First-principles data

- Al4AsP3 in No. 215: LAK Vickers hardness (empirical estimate) 8.168 GPa, longitudinal speed of sound in a polycrystal 7.692 km/s, transverse speed of sound in a polycrystal 4.499 km/s, elastic Debye temperature 534.8 K
- B6N3AsP2 in No. 157: GFN1-xTB (tight binding) Vickers hardness (empirical estimate) 23.75 GPa, longitudinal speed of sound in a polycrystal 10.73 km/s, transverse speed of sound in a polycrystal 6.560 km/s, elastic Debye temperature 1028 K